First-principles data

At the PBEsol level, Zr2Pt2SiGe [Pmn21] shows an energy of mixing ΔE_mix (reference states: ZrPtSi and ZrPtGe, both in space group Pnma) of -0.913 meV per atom.